Calculated properties

MgF2 (110) surface, ligand transfer F* + SnCl4 → Cl* + SnFCl3, which hands Cl to a top Mg atom (originally bonded to 5 F), 1.58 nm² supercell / r2SCAN+rVV10 (remark: this method missed its lab check on barriers; a higher saddle may lie on the way; a lower path may exist; the product has a lower form; the saddle may be that of another motion) / effective activation energy Ea,eff (largest uphill climb from any state to a later one, desorption included): 2.90 eV